Calculations on Au$_{2}$ZnSnO$_{4}$ [P$\bar{3}$m1, #164] with WC yield a calculated band gap of 0.0 eV.
With HSE03, we obtain for La$_{2}$Nb$_{2}$O$_{9}$ [C2/m, #12] a calculated band gap of 0.0 eV.
With HSE06@PBE, we obtain for a freestanding sheet of W$_{2}$S$_{3}$Se a calculated band gap of 2.2 eV.
With WC, we obtain for PbSi$_{2}$C$_{2}$Sn [P3m1, #156] a calculated band gap of 0.0 eV.
With HSE06@PBE, we obtain for SnSi$_{3}$O$_{8}$ [P3, #143] (-3% biaxial strain in the (0001) plane) a calculated band gap of 5.3 eV.
Calculations on Y$_{2}$Ni$_{3}$AsCl [R3m, #160] (on the lattice of Y2Ni3PCl) with GGA-PBEsol yield a calculated band gap of 0.0 eV.
As measured, unstrained CdAl2S4 (tetragonal, I-4) has a band gap of 4.2 eV (approximate). Calculations on thiogallate-type CdAl$_{2}$S$_{4}$ (-1% biaxial strain in the (110) plane) with HSE06@PBE yield a calculated band gap of 4.0 eV.
With PBE0@PBE, we obtain for ZrSnS2Se2 [C2] (-1.5% uniaxial strain along [010]) a calculated band gap of 2.8 eV.
With optB88-vdW, we obtain for CaPd2Cd [Fm-3m] a calculated band gap of 0.0 eV.
With revPBE, we obtain for Sn2GeSi [Pm] a calculated band gap of 0.0 eV.
With GGA-PBE, we obtain for a freestanding sheet of VZrS$_{2}$Se$_{2}$ a calculated band gap of 0.0 eV.
With GGA-PBEsol, we obtain for HfMn3Fe3Ge6 [P2] a calculated band gap of 0.0 eV.
Measurements on unstrained SiO2 (phase not stated) find a band gap of 9.0 eV (300 K). Calculations on high quartz (SiO$_{2}$) (-0.8% biaxial strain in the (11-20) plane) with HSE06@PBE yield a calculated band gap of 7.4 eV.
With SCAN, we obtain for In6P5As [C222] a calculated band gap of 0.7 eV.
As measured, Si (Fd-3m) has a band gap of 1.12 eV (cubic, 298 K). With HSE, we obtain for diamond cubic Si [Fd$\bar{3}$m, #227] a calculated band gap of 1.3 eV.
Calculations on CdNi$_{2}$O$_{4}$ [Fd$\bar{3}$m, #227] (spins ferromagnetic) with r²SCAN yield a calculated band gap of 0.0 eV.